Calculated properties

Ni5PbSi in P4/mmm by SevenNet-l3i5 (machine-learned potential) => elastic stiffness constant C44 41.96 GPa, Poisson's ratio (Voigt–Reuss–Hill average) 0.377, longitudinal sound speed in the polycrystalline material 4.494 km/s, transverse acoustic velocity vT in polycrystalline form 1.995 km/s, Debye temperature from elastic constants 283.5 K
CrFe5Zn2 in I4/mmm by PBEsol (remark: doubtful) => elastic stiffness constant C44 151.3 GPa, Poisson's ratio (Voigt–Reuss–Hill average) 0.257, longitudinal sound speed in the polycrystalline material 6.339 km/s, transverse acoustic velocity vT in polycrystalline form 3.624 km/s, Debye temperature from elastic constants 537.3 K